Calculated properties

SG4 gives the (110) face of HgTl in Pm$\bar{3}$m (13.3 Å film) (remark: doubtful) an electron work function of 3.60 eV. DFT (r2SCAN) predicts that the (110) face of Pt$_4$NiAg in P4/mmm (3.9 Å film) has an average DOS within approximately ±0.2 eV of the Fermi level of 1.205 states/eV per atom, a spin polarisation of the electronic states near the Fermi level of -30.62 % and a maximum spin magnetic moment on a single atom of 1.045 μB. DFT (r2SCAN) gives the (110) face of Sc$_8$RuCu$_2$ in C2/m (8.9 Å film) an average DOS within approximately ±0.2 eV of the Fermi level of 1.064 states/eV per atom. MACE-MPA-0 (machine-learned potential) gives a neutral O interstitial in Ba$_2$ScTaO$_6$ in Amm2 (30-atom cell, from the pure elements) a formation energy of 1.14 eV. optB88-vdW gives the neutral Mo vacancy (site 3 of 3) in a sheet of NbMo$_3$S$_8$ (36-atom cell) an average DOS within approximately ±0.4 eV of the Fermi level of 0.397 states/eV per atom. rMS-RPBEl predicts that Zr substituting for Ta in Hf2Ta2V3C7 in R-3m (16.7% Zr) has an average DOS within approximately ±0.4 eV of the Fermi level of 0.393 states/eV per atom. DFT (r2SCAN) gives Cd$_2$Hg$_2$Mg$_3$Zn$_3$Se$_{10}$ in Pm a harmonic average of the effective mass of holes over crystal directions of 0.291 m_0 and a median of the optical transition energies of 5.606 eV. HSE12s predicts that the (111) face of Na$_2$PdH$_6$ in Fm$\bar{3}$m (8.3 Å film) has a calculated smallest valence-to-conduction band gap at the same k-point of 4.459 eV. hybrid DFT (HSE06) gives Mg incorporated on the Li sublattice in LiCaSi$_2$ in Pnma (25% Mg) an average DOS within approximately ±0.4 eV of the Fermi level of 0.192 states/eV per atom. DFT-PBEsol gives ordered AgSe$_{0.5}$S$_{1.5}$ in Cc a cell volume per atom of 21.2 Å³/atom. rVV10 gives an ultrathin sheet of ZrPt$_2$Se$_5$Te in Cm (1 layer) (remark: doubtful) an EA of 4.65 eV. PET-OMat-S (machine-learned potential) gives Ir$_5$Co$_9$ in P3m1 an isotropic shear modulus μ (Hill approximation) of 112.4 GPa, an E$_{Hill}$ of 283.0 GPa, an elastic constant C$_{11}$ of 382.2 GPa, an elastic constant C$_{12}$ of 120.7 GPa, an elastic constant C$_{13}$ of 103.5 GPa and an elastic constant C$_{33}$ of 344.0 GPa. DFT (r2SCAN) gives a neutral Se-on-Mo antisite (site 1 of 3) in WMo3S4Se4 in Pmm2 (24-atom cell, from the pure elements) (remark: doubtful: it includes the strain energy of another functional's geometry) a formation energy of 6.29 eV. SCAN predicts that Sr$_4$CaBi$_2$O$_2$ in P4/mmm has an E$_f$ of -1.94 eV/atom. hybrid DFT (HSE06) gives a (110) slab of AuBi (about 10 Å thick, with Ag for the outermost Au) an electron work function of 4.27 eV. DFT-PBEsol gives In$_6$P$_5$As in C2 a bulk modulus K of 65 GPa. hybrid DFT (HSE06) predicts that Sc incorporated on the W sublattice in 2H-tungsten(IV) telluride (1 in 8) (remark: doubtful) has a net spin magnetization integrated over the cell of 1 μB and a maximum spin magnetic moment on a single atom of 0.234 μB. hybrid DFT (HSE06) gives the neutral La vacancy in LaIrZn in Pnma (24-atom cell) an average DOS within approximately ±0.4 eV of the Fermi level of 0.361 states/eV per atom. hybrid DFT (HSE06) gives the neutral Sc vacancy in CaScCuSe$_3$ in P2$_1$/m (24-atom cell) a calculated largest gap near E$_F$ of 1.275 eV and a calculated electronic gap between occupied and empty levels of 0.000 eV. HSE03 gives a (100) film of Ta6Ru5Rh (about 12 Å thick ({110} on the underlying tetragonal axes), with Co for the outermost Ru) an electron work function of 4.17 eV. hybrid DFT (HSE06) predicts that SrO3 in Aea2 has an electron effective mass m* of 1.05 m_0. DFT-PBEsol gives a (100) film of WAgCu (about 11 Å thick) an electron work function of 4.53 eV. MS0 predicts that the neutral In vacancy (next to 1 Ag, 12 Cu and 3 In) in AgCu$_8$In$_3$ in Cm (36-atom cell) has an average DOS within approximately ±0.4 eV of the Fermi level of 0.354 states/eV per atom. PET-OMat-S (machine-learned potential) predicts that a neutral Ni vacancy (next to 1 Ge and 11 Ni) in Ni8Ge in I4/mmm (27-atom cell, Ge-rich) has a formation energy of 1.37 eV. HISS predicts that Fe$_2$Ir$_5$Ni$_2$ in C2/m (remark: not the ground state) has a total magnetic moment per atom of 1.18 μB per atom. DFT (r2SCAN) predicts that a neutral Si antisite on the Ni site in Hf$_2$TiNi$_4$Si$_4$ in Immm (33-atom cell) has an average DOS within approximately ±0.4 eV of the Fermi level of 0.438 states/eV per atom. HSEsol predicts that the (110) face of Ba$_4$AuAg$_2$ in C2/m (13.8 Å film) has an average DOS within approximately ±0.2 eV of the Fermi level of 0.664 states/eV per atom. DFT (r2SCAN) gives the (110) face of Mg$_3$Zn$_2$Sn in P4/mmm (4.7 Å film) (remark: doubtful) an average DOS within approximately ±0.2 eV of the Fermi level of 0.289 states/eV per atom. optB88-vdW gives a (100) slab of NiAl$_2$ (about 8 Å thick ({100} on the underlying tetragonal axes), with In for the outermost Al) (remark: doubtful) an average DOS within approximately ±0.2 eV of the Fermi level of 0.366 states/eV per atom. r2SCAN+D3(BJ)-ATM+SOC gives Bi incorporated on the As sublattice in Hf$_4$C$_2$AsS in P$\bar{6}$m2 (1 in 4) an average DOS within approximately ±0.4 eV of the Fermi level of 0.307 states/eV per atom. DFT (r2SCAN) gives a neutral Ga interstitial in Ba$_2$Pd$_4$Zn$_3$Ga in P$\bar{4}$m2 (30-atom cell) (remark: doubtful: a reported test of magnetic order or of stability may not show what is said of it) a maximum host-atom displacement Δr$_{max}$ of 1.094 Å. hybrid DFT (HSE06) predicts that ScNi2Zn in P4/mmm has an average DOS within approximately ±0.2 eV of the Fermi level of 0.244 states/eV per atom.